{"compound": "Na4GeO4", "space_group": "P-1", "method": "DFT-r2SCAN", "shear modulus μ [GPa]": 31.8, "E-modulus [GPa]": 81.1, "Poisson's ratio ν": 0.28, "density [g/cm3]": 3.14, "K [GPa]": 59.9, "universal anisotropic index": 0.29}